Simulation summary

With GGA-PBEsol, we obtain for AgPdSc (001) [Cmcm] (t$_{film}$ = 10.7 Å) an electronic DOS in a window of about ±0.2 eV centered on the Fermi energy of 0.572 states/eV per atom. With r²SCAN, we obtain for a neutral Au vacancy (VAu) (next to 10 Au) in ZnAu$_{11}$Ba [P-1] (cell size N$_{atoms}$ = 26) a mean outward relaxation of the nearest neighbours around the defect of -0.125 Å and a largest atomic shift in the host crystal of 0.308 Å. Calculations on a neutral Se vacancy (VSe) in SnNbS$_2$Se$_2$ [P-3m1] (cell size N$_{atoms}$ = 24) with PBEsol+DMFT yield a maximum PM-phase persistent d-shell moment of 0.110 μB and a largest unscreened (instantaneous) d-shell local moment of 1.680 μB. With rVV10, we obtain for TcRb$_2$Br$_2$I$_4$ [C2/m] an electronic DOS in a window of about ±0.2 eV centered on the Fermi energy of 1.340 states/eV per atom. With GGA-PBEsol, we obtain for Pt$_3$Ge$_2$Si$_2$ (001) [C2/m] (t$_{film}$ = 10.0 Å) a work function φ of 4.56 eV. Calculations on the (100) face of HoRu₂Si₂ [No. 139] (4.1 Å thick film) with optPBE-vdW (remark: doubtful: it includes the strain energy of another functional's geometry) yield a surface energy of 2.12 J/m^2. With r²SCAN, we obtain for Au at the Ru position (AuRu) (site 2 of 3) in Cu$_5$Co$_6$Ru$_3$ [P3m1] (16.7% Au doping) (remark: doubtful: the result may have an error that comes from the set-up or the analysis) a net magnetic moment of the simulation cell (spin only) of 22.42 μB. With HISS, we obtain for Mo$_{10}$W$_3$TiTa$_2$ [Pmmm] (remark: doubtful: it includes the strain energy of another functional's geometry) an E$_{mix}$ (ref. TaW$_2$Mo$_5$ and TaTi$_2$Mo$_5$, both P42/mmc) of -33.58 meV atom⁻¹.